First-principles data

Formula	Space group	System	Method	Remark	me* [m_e]	expt.
cubic Sr2CaMoO6	Fm-3m, cubic	at p = 3 GPa	DFT (PBEsol)	-	0.84	-
trigonal InGa2AlSe4	P3m1, trigonal	-	PBE+D4	doubtful	0.12	-
tetragonal LiLaV2O7	I-4m2, tetragonal	-	DFT (PBEsol)	doubtful: the gap is so narrow that the bands may be inverted	0.42	-
In3Al2GaSe4Te2	-	ultrathin sheet	GLLB-SC	-	0.25	-
hexagonal ZrSiC2	P63mc, hexagonal	+2.4% biaxial strain parallel to (0001), zero out-of-plane strain	DFT (PBEsol)	-	0.50	-
tetragonal La2ScGaO6	P4/mmm, tetragonal	-	DFT (PBE)	-	0.63	-
trigonal HfSiC2	P3m1, trigonal	-1.5% (11-20) biaxial strain	PBE+SOC	-	0.53	-
trigonal S	P3221, trigonal	at p = 1.5 GPa	PBE+D3(BJ)	-	1.09	-
trigonal AlBN2	P-3m1, trigonal	at p = 3 GPa	revPBE+D3(BJ)	-	0.52	-
Sb2Se2Te	-	ultrathin sheet	GLLB-SC	-	0.14	-
Zn7S4Se3	R3m	+1.6% biaxial strain in the (0001) plane	r2SCAN meta-GGA	-	0.16	-
monoclinic SnCdGe2N4	Cm, monoclinic	-	DFT (PBEsol)	doubtful: the gap is so narrow that the bands may be inverted	0.44	-
Sb2Se3	Pnma	+2% biaxial strain in the (100) plane	DFT-LDA	doubtful	0.29	unstrained Sb2Se3 (Pnma): electron mass 2.2 m_e
orthorhombic BaPbHf2O6	Pmm2, orthorhombic	-	PBEsol+U	-	0.92	-
rhombohedral MgZnSe2	R3m, rhombohedral	-	DFT-LDA	-	0.12	-
tetragonal HfTiZr2O8	I-42m, tetragonal	+1.5% axial strain in the [001] direction	r2SCAN meta-GGA	-	3.00	-
Sc2TaNbO8	C2	-	DFT (PBEsol)	-	2.91	-
orthorhombic Ta2O5	Cmmm, orthorhombic	+2% (100) biaxial strain	DFT (PBEsol)	doubtful	0.58	-
orthorhombic Cd5Hg2SeTe6	Imm2, orthorhombic	-	r2SCAN meta-GGA	-	0.05	-
hexagonal Cs2Zn2Cl3Br3	P-6m2, hexagonal	-	DFT (PBE)	-	0.37	-
monoclinic RbCsAu6S4	Cm, monoclinic	-	DFT (PBE)	-	0.37	-
VReS4	-	ultrathin sheet, biaxially strained in plane by +1%	BLYP	-	0.54	-
rhombohedral In2SeS	R3m, rhombohedral	-	SCAN	-	0.12	-
Mo4SeTe7	P3m1	-	r2SCAN meta-GGA	doubtful	0.82	-
orthorhombic ZnGeN2	-	shear strain of +3% between the [001] and [010] directions	DFT (PBEsol)	-	0.18	-
Sb2SeTe2	-	ultrathin sheet, biaxially strained in plane by +2.25%	r2SCAN meta-GGA	-	0.12	-
triclinic LiBiV4O12	P-1, triclinic	at p = 10 GPa	LDA+U	-	1.30	-
cubic ZnSO4	F-43m, cubic	at p = 6 GPa	GLLB-SC	-	0.54	-
hexagonal AlB5N6	P-62m, hexagonal	+1.5% axial strain in the [1-100] direction	rev-vdW-DF2	doubtful	1.01	-
6H-SiC	P63mc, hexagonal	+1% [11-20] uniaxial strain, lateral dimensions fixed	WC	doubtful: the k-points may have missed a band edge, or a crossing of bands	0.50	unstrained SiC (6H, P63mc): electron mass 0.61 m_e
monoclinic Ge4SSe3	Pm, monoclinic	at p = 2 GPa	DFT-LDA	-	0.19	-
SnGeO4	P21/c	+1% biaxial strain in the (001) plane, other dimensions held	revPBE+D3	-	0.16	-